PBE0-D3(BJ)/SMD//B3LYP-D4 gives the Ge-Si hydrolysis step in acidic wet etching of SiGe (modeled by the GeH(SiH₃)₂-SiH₃ cluster) with aqueous H₃O⁺ (1 M etchant, +3 explicit H2O, direct reaction, no adduct formed) (remark: this method missed its lab check; the change with temperature is unreliable; ωB97M-V's barriers for Ge and SiGe are far above those from measured etch rates) a log₁₀(k_TST/s⁻¹) per bond (80 °C, [etchant] = 1 M) of -18.8 and a log₁₀(k_TST/s⁻¹) per bond (160 °C, [etchant] = 1 M) of -14.6.